Simulation summary

r²SCAN-D4 predicts that Cu on Ga in CHA-type silica with 2 Ge has a binding of CO of 148 kJ/mol, a binding of N2 of 67.9 kJ/mol, a binding of CO2 of 40.0 kJ/mol and a largest sphere that passes of 3.0 Å.